Within r²SCAN+D3(BJ), 2H-niobium diselenide (-1% uniaxial deformation along [11$\bar{2}$0]) is found to have a density of states N(E) averaged over approximately E$_F$ ± 0.2 eV of 0.914 states/eV per atom, a strain energy per atom of 0.928 meV atom⁻¹ and a σ (uniaxial, tension positive) of -1.353 GPa.